Computed values

Formula	Symmetry	Case	Theory	Remark	Result
cubic titanium(IV) sulfide	-	+1.5% isotropic strain within the (001) plane	GFN1-xTB (tight binding)	-	lowest optical phonon at the zone centre (negative if imaginary) -35.11 cm⁻¹
FeSi-type OsSi	P213	+2% biaxial strain in the (111) plane, other dimensions held	DFT-PBEsol	-	lowest optical phonon at the zone centre (negative if imaginary) 123.1 cm⁻¹
HfZr3S8	Cmmm	-	SevenNet-l3i5 (machine-learned potential)	doubtful: it relaxed to a cell whose proportions differ from the given one's by over 8%	lowest optical phonon at the zone centre (negative if imaginary) -111.8 cm⁻¹
Al3SbAs2	Imm2	-	PET-OMat-S (machine-learned potential)	-	lowest optical phonon at the zone centre (negative if imaginary) 75.12 cm⁻¹
ScInO3	Pm-3m	-	SevenNet-l3i5 (machine-learned potential)	-	lowest optical phonon at the zone centre (negative if imaginary) -214.1 cm⁻¹
Pb4S2TeSe	Pm	-	rVV10	-	lowest optical phonon at the zone centre (negative if imaginary) 21.56 cm⁻¹
GeHf2N4	Pm	-	SevenNet-0 (machine-learned potential)	-	lowest optical phonon at the zone centre (negative if imaginary) 59.82 cm⁻¹
Ti2InS4I	P4/mmm	-	SevenNet-l3i5 (machine-learned potential)	-	lowest optical phonon at the zone centre (negative if imaginary) -34.46 cm⁻¹
potassium hexafluoropalladate(IV)	Fm-3m	-	DFT-r2SCAN	-	lowest optical phonon at the zone centre (negative if imaginary) 46.84 cm⁻¹
3R-molybdenum(IV) sulfide	R3m	+1.5% shear deformation between [0001] and [11-20]	SevenNet-l3i5+D3(BJ) (machine-learned potential)	-	lowest optical phonon at the zone centre (negative if imaginary) 248.3 cm⁻¹
Cu2Cs2Cl3Br3	Cm	-	SevenNet-0+D3(BJ) (machine-learned potential)	-	lowest optical phonon at the zone centre (negative if imaginary) 28.00 cm⁻¹
CaCd2ZnO4	Amm2	-	MACE-MPA-0 (machine-learned potential)	-	lowest optical phonon at the zone centre (negative if imaginary) 52.69 cm⁻¹
Co5Ga3Al2	R-3m	-	MACE-MPA-0 (machine-learned potential)	-	lowest optical phonon at the zone centre (negative if imaginary) 108.4 cm⁻¹
SnF4	I4/mmm	-	PBE+D3(BJ)	-	lowest optical phonon at the zone centre (negative if imaginary) 133.3 cm⁻¹; mean electronic relative permittivity 2.450; long-wavelength refractive index (mean over directions) 1.565; birefringence (extraordinary less ordinary index) -0.003
CaNi2P2	I4/mmm	-	DFT-PBEsol	-	lowest optical phonon at the zone centre (negative if imaginary) 139.0 cm⁻¹
Ga2PdPt	P4/mmm	same cell size and shape as PtNiGa2	PET-OMat-S (machine-learned potential)	-	lowest optical phonon at the zone centre (negative if imaginary) 70.91 cm⁻¹
rock-salt BaSe	Fm-3m	+1.6% biaxial strain in the (001) plane	DFT-PBE	-	lowest optical phonon at the zone centre (negative if imaginary) 87.05 cm⁻¹
MgCu2-type W2Zr	-	-3.6% isotropic strain within the (001) plane	DFT-PBE	-	lowest optical phonon at the zone centre (negative if imaginary) 132.7 cm⁻¹
NbLaC2	P4/mmm	-	DFT-r2SCAN	-	lowest optical phonon at the zone centre (negative if imaginary) -501.6 cm⁻¹
PNbS4	I-4	-	MACE-MPA-0 (machine-learned potential)	-	lowest optical phonon at the zone centre (negative if imaginary) 52.20 cm⁻¹
MgSnS2	P4/mmm	-	rVV10	-	lowest optical phonon at the zone centre (negative if imaginary) 21.75 cm⁻¹
PdAs2	C2/c	-	DFT (LDA)	-	lowest optical phonon at the zone centre (negative if imaginary) 67.37 cm⁻¹
PdBa4O6	R-3c	-	DFT-PBE	-	lowest optical phonon at the zone centre (negative if imaginary) 53.40 cm⁻¹
S	P3221	+1.5% biaxial strain in the (0001) plane	rev-vdW-DF2	-	lowest optical phonon at the zone centre (negative if imaginary) 18.54 cm⁻¹